Simulation summary

With optB88-vdW, we obtain for Ag substituting for Cu (next to 4 Al, 4 Cu and 3 Ir) in Ir3Cu4Al3 in P-1 (1 in 12) (remark: doubtful: it includes the strain energy of another functional's geometry) a substitution energy of 0.4 eV.
With DFT-PBEsol, we obtain for Hf_Zr in cubic ScZrF₆ (scandium zirconium fluoride) in #225 (1 out of 4) a substitution energy of -0.1 eV.
With DFT-HSE06, we obtain for Cu_Ge in A15 Cr₃Ge (1 out of 8) (remark: doubtful: it includes the strain energy of another functional's geometry) a substitution energy of 1.8 eV.
With DFT-HSE06, we obtain for Pb_Al (site 4 of 4) in tetragonal Al₃P₂As in #115 (1 out of 24) a substitution energy of 2.6 eV.
Calculations on Ta_Mo (site 1 of 2) in α-nickel(II) molybdate in #12 (1 out of 4) with DFT-r2SCAN (remark: doubtful) yield a substitution energy of -1.3 eV.
Calculations on Hg_Cd (site 1 of 2) in orthorhombic MgCd₃Te₄ (magnesium cadmium telluride) in #25 (1 out of 12) with SOGGA11 (remark: doubtful: it includes the strain energy of another functional's geometry) yield a substitution energy of 0.5 eV.
With BEEF-vdW, we obtain for B substituting for Ga in GaAl3N2P2 in P3m1 (1 in 4) (remark: doubtful: it includes the strain energy of another functional's geometry) a substitution energy of -0.6 eV.
With DFT-PBEsol, we obtain for Ag_In in fluorite-type AuIn₂ (1 out of 16) (remark: doubtful) a substitution energy of 0.5 eV.
With r2SCAN+rVV10, we obtain for Ge_C in trigonal CV₂ in #164 (1 out of 9) a substitution energy of 4.9 eV.
Calculations on Au_Pd in hexagonal ZrPdAs (zirconium palladium arsenide) in #194 (1 out of 12) with BEEF-vdW yield a substitution energy of 1.1 eV.
With DFT (LDA), we obtain for Cr_Cu (site 2 of 2) in kesterite-type Cu₂ZnGeTe₄ (1 out of 8) (remark: doubtful: it includes the strain energy of another functional's geometry) a substitution energy of 1.3 eV.
With DFT-r2SCAN, we obtain for Ga_Si in monoclinic BaSiSe₃ in #12 (1 out of 8) a substitution energy of 0.9 eV.
Calculations on Sn substituting for Ti in TiPd2 in I4/mmm (1 in 9) with DFT-r2SCAN yield a substitution energy of 0.5 eV.
With PET-MAD-S 1.6 (machine-learned potential), we obtain for a vanadium atom occupying a Mo lattice site in tetragonal W₄Mo intermetallic in #87 (1 out of 5) a substitution energy of -0.4 eV.
Calculations on Cl substituting for O (site 2 of 3) in KInGe2O6 in C2/c (1 in 24) with DFT-HSE06 (remark: doubtful: it includes the strain energy of another functional's geometry) yield a substitution energy of 3.6 eV.
With DFT-r2SCAN, we obtain for Bi_Zn (site 3 of 4) in rhombohedral BeZn₄Te₅ (beryllium zinc telluride) in #160 (1 out of 16) a substitution energy of 3.0 eV.